Simulation summary

We ran HSE06 on Cu2InAlS4 [I-42m] (-4.5% uniaxial strain along [001]) and found that its theoretical E<sub>g</sub> (direct) is 1.725 eV, its strain energy per atom is 6.702 meV atom⁻¹ and its uniaxial stress (+ tensile, − compressive) is -2.287 GPa.

We ran mBJ on Al<sub>4</sub>PAs<sub>2</sub>Sb [P-42m] ([110] axis strained uniaxially by +1.2%) and found that its theoretical E<sub>g</sub> (direct) is 1.280 eV.